| Formula | Space group | System | Theory | Workfunction [eV] |
|---|---|---|---|---|
| VMoTa4C6 | C2/m | (110) surface plane, slab thickness = 8.8 Å | PBEsol | 3.9 |
| PdZrGe | Pnma | (001) surface plane, slab thickness = 3.8 Å | PBEsol | 3.6 |
| InCo4O8 | F-43m | (001) surface plane, slab thickness = 12.2 Å | r2SCAN | 5.8 |
| Sn4Au5Cu | I4 | (110) surface plane, slab thickness = 11.8 Å | BLYP | 3.8 |